Calculated properties

* AuCu3Al2 [I41/amd], (001) surface, 17.2 Å film: r²SCAN workfunction 4.60 eV
* triclinic Ag8SiGe3S12 [#1]: r²SCAN hole conductivity effective mass (directional harmonic mean) 1.908 m_0